Simulation summary

Calculations on the reaction Sc(N(CH3)2)3* + H* → Sc(N(CH3)2)2* + HN(CH3)2* on Al/Sc-terminated Al3Sc(111) with r2SCAN+rVV10//rev-vdW-DF2 (remark: this method puts whole depositions too far uphill) yield a ΔE_rxn (species adsorbed separately) of 0.19 eV.

With HSE06, we obtain for substitutional defect Rh_Pt in an unsupported 1T-PtS₂ sheet one monolayer thick a ground-state charge for electron chemical potential at midgap of -1 e, a most positive stable charge state of 0.00 e and a minimum stable defect charge q_min of -1 e.

With r2SCAN + T-matrix and Boltzmann transport, we obtain for Pb on Si's site in diamond cubic Si (space group Fd-3m) (neutral, 1e20 defects/cm³) (remark: this method missed its lab check) a 300 K lattice thermal conductivity with phonon MFPs boundary-limited to 20 nm of 13.7 W/(m K), a 300 K lattice thermal conductivity with phonon MFPs boundary-limited to 100 nm of 26.6 W/(m K) and a 300 K lattice thermal conductivity with phonon MFPs boundary-limited to 1000 nm of 38.3 W/(m K).

Calculations on a freestanding (112̄0)-oriented film of wurtzite ZnO (P63mc, 5 cation layers thick) (clean surface) with r2SCAN+rVV10 (remark: not checked against measurements) yield a surface stress f along the 5.20 Å cell axis (f > 0 for tension) of -0.80 N/m, a surface stress component perpendicular to the 5.20 Å axis (positive in tension) of -0.27 N/m and a magnitude of the shear component of the surface stress along the 5.20 Å axis of 0.00 N/m.